Calculated properties

| Crystal | Case | Functional | Remark | Smallest of the three pseudocubic lattice parameters [Å] | Second-longest pseudocubic lattice parameter [Å] | Length of the longest pseudocubic cell edge [Å] |
|---|---|---|---|---|---|---|
| tetragonal (P42/nmc) Hf0.5Zr0.5O2 with La on 12.5% of the cation sites and Nb on 12.5% of the cation sites | stress-free, one quasi-random Hf12Zr12La4Nb4O64 cell | HSE06 | not checked against measurements; the tetragonal cell is distorted, and is tetragonal only on average | 5.146 | 5.159 | 5.293 |